- Al₂CaO₄ (010) surface [P2₁/m], 7.5 Å film: HSE calculated smallest direct gap 5.319 eV
- C40 TaSi₂ (11-20) surface, 3.2 Å film: HSE work function 4.41 eV; vs expt.: TaSi2 (P6222): work function = 4.71 eV (298 K)
- Pb8Sn2Se3S3Te4 [Amm2]: r2SCAN-L (remark: doubtful: it includes the strain energy of another functional's geometry) formation energy -0.51 eV/atom
- Ta₃TiC₂Sn₂ [P3m1], neutral N in an interstitial position, 32-atom cell: r2SCAN+SOC density of states within about 0.4 eV of the Fermi level 0.443 states/eV per atom